DFT (r2SCAN) run on Cl_Si substitutional defect at the (101) twin boundary in C54-type TiSi2, one solute atom per 0.80 nm², with a the shortest axis and c the longest (remark: not checked against measurements; the host has moments that may be an artifact) finished: Rice-Wang change in cleavage work per impurity atom (negative when embrittling), impurity at its minimum-energy site on either cleaved surface = -3.86 eV, change in work of separation per unit area (solute at its most stable site on either fracture surface) = -0.77 J/m2, solute segregation energy to the free surface of TiSi2, substitutional bulk reference, most favourable site on either fracture surface (negative favours segregation) = -3.81 eV
DFT (r2SCAN) run on manganese atom replacing rhodium at the Σ3 [1-10](111) symmetric tilt grain boundary in RhAl of CsCl type, one solute atom per 0.61 nm² (remark: not checked against measurements) finished: E_seg,min (from a substitutional site in bulk RhAl, negative if bound) = -0.40 eV
rev-vdW-DF2 run on SiCl3F adspecies on the Si termination of Mo3Si(110) (remark: this method missed its lab check) finished: adsorption energy E_ads (negative = bound) = -0.41 eV, formation energy with HF(g), SiH4(g), HCl(g) and H2(g) as reference species = -4.05 eV
r2SCAN+rVV10 + transition-state theory with a kT/h prefactor run on V_N near the h-BN/1L-MoS2 interface, 1.8 Å into the h-BN from interface 1, total charge +1, reaction: the N vacancy + H2 → 2 H on its cations (remark: one path at one site in one model; may include a change elsewhere in the stack; not checked against measurements) finished: log10 of the forward rate constant (s⁻¹) from the ZPE-corrected barrier at 125 °C = 10.5, log10 of the forward rate constant (s⁻¹) from the ZPE-corrected barrier at 400 °C = 11.7, log10 of the ZPE-corrected reverse rate constant in s⁻¹ at 125 °C = -11.8, log10 of the ZPE-corrected reverse rate constant in s⁻¹ at 400 °C = -1.5
ωB97X-D3(BJ) run on the reactant complex of the gas-phase reaction Hf(CH3)2Cp2 + Si(OH)2(OSiH3)2 → Hf(OSi(OH)(OSiH3)2)(CH3)2Cp + CpH, singlet; second reactant: a molecular model of a geminal silanol; surface modeled: silica finished: entropy with respect to the infinitely separated reactants (298 K, 1 bar) = -191.0 J/(mol K), Hirshfeld charge of the first reactant fragment = 0.04 e
r2SCAN on HSE06 geometries run on 4H-SiC, As_Si-N_C, 4H polytype, charge +1, spin 1/2, on the hexagonal site of C and the quasi-cubic site of Si, about Cs symmetry, nucleus: C with 4 Si at 1.86 to 1.90 Å, 4.67 Å from the atom with the most spin, mean of 2 alike finished: spin density integrated over the atom's Voronoi cell = 0.013 electrons
a mean-field microkinetic model on optB88-vdW//rev-vdW-DF2 (worse than guessing on published processes) run on thermal ALD of Mo on Mo(110) from Mo(CH2CHCH2)4, then H2O2, doses: 10 Pa for 2 s then 100 Pa for 10 s, with 5 s purges (remark: this model missed its lab check; the precursor already loosens a ligand as it lands; the model has no sink for the precursor's carbon, so any that stays limits growth; no sign that the precursor is stable; saturation is unsure, as dense layers rebuild the surface) finished: upper edge of the ALD window within the scanned range of 50 to 400 °C = 400 °C
hybrid DFT (HSE06) run on Ge on B's site beside a vacancy of N in free-standing monolayer h-BN (remark: such sites, shapes and spins missed their lab check) finished: net spin magnetic moment (q = +2) = 0.0 μB, nearest-neighbor Ge–N distance in charge state +2 = 1.75 Å, atomic charge of Ge by Bader partitioning, total charge +2 = 1.27 e, net spin magnetic moment (q = +1) = 1 μB, nearest-neighbor Ge–N distance in charge state +1 = 1.80 Å, atomic charge of Ge by Bader partitioning, total charge +1 = 1.23 e
hybrid DFT (HSE06) run on wurtzite GaN, Sc_Ga-v_N, net spin 0 μB at charge +3 and 1 μB at charge +2, in a metastable form at charge +2 (remark: the pair isn't bound at some charges; one vibration describes it poorly; such barriers missed their lab check, and real ones can be far lower) finished: nonradiative electron capture barrier in the Marcus approximation, charge state +3 before capture = 0.75 eV, hole capture barrier Eb (classical, CCD, initial charge state q = +2) = 0.16 eV, hole capture barrier from Marcus theory (initial charge state +2) = 0.08 eV
r2SCAN+rVV10 run on P21/c ZrO2 with 3.12% of the cations replaced by Lu and 3.12% by Ta, stress-free, one quasi-random Zr30LuTaO64 cell finished: average clamped static dielectric constant = 19.9, lowest eigenvalue of the clamped static dielectric tensor = 16.1, intermediate principal static κ at fixed strain = 20.9, highest principal component of the static clamped-strain permittivity = 22.6
DFT (r2SCAN) run on amorphous In-Ga-Zn oxide (In:Ga:Zn = 2:2:1), O atom (bonded to 1 In and 2 Ga at 1.85 to 2.11 Å), defect-free, quenched sample 7 (remark: such values missed their lab check; a learned potential made the glass) finished: NQCC C_Q for ¹⁷O = 4.58 MHz, asymmetry parameter of the nuclear quadrupole interaction = 0.52
rev-vdW-DF2 run on silver substituted for one silicon atom 2.6 Å beneath the silicon-terminated (011) surface of RhSi with the MnP-type structure, axes b < a < c finished: Δz of Ag from the topmost clean-surface atoms (positive outward) = -2.30 Å, deviation of the silver atom from the regular lattice position = 0.26 Å, nearest Ag–Rh separation = 2.64 Å, nearest Ag–Si separation = 2.74 Å, Bader charge of the silver atom = -0.04 e, maximum host-atom displacement = 0.54 Å
transition-state theory with Eckart tunneling on ωB97M-V//ωB97X-D3(BJ) run on the gas-phase silylation MoO2F2 + SiH4 → MoO2(SiH3)F + HF (remark: not checked against measurements) finished: common logarithm of the high-pressure limiting rate coefficient in cm³ molecule⁻¹ s⁻¹ at 100 °C = -36.5, common logarithm of the high-pressure limiting rate coefficient in cm³ molecule⁻¹ s⁻¹ at 200 °C = -31.5, common logarithm of the high-pressure limiting rate coefficient in cm³ molecule⁻¹ s⁻¹ at 300 °C = -28.1, common logarithm of the high-pressure limiting rate coefficient in cm³ molecule⁻¹ s⁻¹ at 400 °C = -25.7
ωB97M-V//ωB97X-D3(BJ) run on gas-phase dissociation InCpMe⁻ (rearranged) → InMe + Cp⁻ (remark: not checked against measurements) finished: dissociation energy D_0 = 1.18 eV
r2SCAN+rVV10 run on parallel bilayer of GaSe-type AlTe on InSe in AbbA BccB stacking, sites lettered from the bottom, anions in capitals, strained to a common lattice (remark: not checked against measurements) finished: VBM relative to the vacuum level above (at 0.19 of the way from Γ to K) = -5.454 eV, VBM weight on layer 1 from the bottom = 23 %, VBM weight on layer 2 from the bottom = 77 %, zone-center conduction-band minimum (CBM) measured from the upper-surface vacuum level = -4.124 eV, proportion of the conduction-band-edge state localised in layer 1 from the bottom = 91 %, proportion of the conduction-band-edge state localised in layer 2 from the bottom = 9 %
r2SCAN + Boltzmann transport with electron-phonon scattering run on C11b Hf2Cu (remark: this method missed its lab check on Hall coefficients for a constant mean free path) finished: ordinary low-field Hall coefficient RH for B ∥ a at 295 K (negative for electrons) = 10.3 ×10⁻¹⁰ m³/C, ordinary Hall coefficient R0 in the low-field limit (T = 295 K, H ∥ c, negative for electrons) = 1.69 ×10⁻¹⁰ m³/C, orientation-averaged normal Hall coefficient at 295 K (low field, negative for n-type conduction) = 7.41 ×10⁻¹⁰ m³/C, Hall mobility μH limited by electron-phonon scattering (T = 295 K, from orientationally averaged quantities) = 25 cm2/V·s
r2SCAN+rVV10//rev-vdW-DF2 run on AlCpI2 adsorbed on Al-terminated γ-TiAl(110) (remark: the same calculation in rev-vdW-DF2 missed its lab check on binding energies; some starts fell apart, so it may be short-lived; the slab's lower magnetic state isn't used) finished: harmonic ΔG_ads at 200 °C, 10 Pa = -0.53 eV, harmonic ΔG_ads at 300 °C, 10 Pa = -0.26 eV, harmonic ΔG_ads at 400 °C, 10 Pa = 0.02 eV
DD-PBE0 on HSE06 geometries run on α-quartz SiO2 (#154), N_O-F_i, charge +1, spin 1/2, about C1 symmetry, nucleus: Si with 3 O at 1.58 to 1.59 Å and 1 N at 1.85 Å, 1.85 Å from the atom with the most spin (remark: the isotropic part lacks core polarization) finished: ²⁹Si isotropic hf coupling (Axx + Ayy + Azz)/3 = 25.5 MHz, axial component b of the ²⁹Si hyperfine tensor (A∥ = a + 2b) = 0.37 MHz
hybrid DFT (HSE06) run on beta-Ga2O3, C_O-H_i, in its lowest form at each charge (remark: its two charges lie on unlike sites or axes; a charge isn't stable at this strain; not checked against measurements) finished: CTL (+3/+1) referenced to the valence band edge, -2% in-plane biaxial strain on (001) = 2.620 eV
hybrid DFT (HSE06) run on Pca2₁ HfO2 with In on 3.12% and Nb on 3.12% of the cation sites, stress-free, one quasi-random Hf30InNbO64 cell (remark: not checked against measurements) finished: unit-cell edge length a = 5.248 Å, lattice constant b = 5.032 Å, c lattice parameter = 5.062 Å
r2SCAN+rVV10 run on initially bare W(110), after adsorbing 28.3 O per nm², removal of one surface atom as WO3(g), 0.85 nm² cell (remark: not checked against measurements; a rebuilt layer, which a real surface needn't reach; an upper bound) finished: E_removal (easiest site found, any ligands from the surface) = 7.74 eV
PBE0-D3(BJ) run on gaseous Fe(tfac)2, tfac: trifluoroacetylacetonato finished: d(Fe-O), centre to ligand = 1.951 Å, partial charge on the central Fe from IAO population analysis = 1.41 e, Q_Bader of the central Fe = 1.53 e
r2SCAN+rVV10 run on 2×1-reconstructed Si0.5Ge0.5(100) surface, one F per dimer atom, etch step F2(g) → F (on a further Ge) + F (on its neighbour Ge and a further Ge), with the surface's Ge-Ge parted (the first reaction of F2 near the Si-Ge back bond of (*Ge)2SiF2; once the site has reacted with 1 F2), at a site where one Ge atom starts bonded to Si at 2.37, Ge at 2.43, Ge at 2.44, Ge at 2.44 Å, 1.22 nm² cell (remark: one random arrangement of the alloy) finished: zero-point correction to the activation barrier from the adsorbed state = -0.02 eV, ΔZPE of the transition state relative to the separated reactants = 0.01 eV, ZPVE correction to the adsorption energy before reaction = 0.02 eV, zero-point vibrational energy correction to the reaction energy, separated reactants to product = 0.03 eV
DFT (r2SCAN) run on amorphous oxide of Ga and Zn in the atomic ratio 1:5, Ga atom (neighbours O at 1.82, 1.85 and 1.86 Å; nearest metal Ga at 2.90 Å; 2.0 Å from the defect) with the most spin in its sphere at an O vacancy (charge +1; the missing O was bonded to 2 Ga and 1 Zn; nearest metals Ga at 1.8 Å, Ga at 2.0 Å, Zn at 2.6 Å, Zn at 3.0 Å and Zn at 3.4 Å) (remark: not checked against measurements; a learned potential made the glass; this method's Ga and In couplings were 30 to 70% too small in two measured radicals; the isotropic part lacks core polarization; this form is never the stable one in HSE06) finished: ⁶⁹Ga Fermi-contact hyperfine constant = 765 MHz, principal value of A(⁶⁹Ga) with the smallest magnitude = 714 MHz, ⁶⁹Ga hyperfine principal value (intermediate in magnitude) = 716 MHz, principal ⁶⁹Ga HFCC (largest in magnitude) = 866 MHz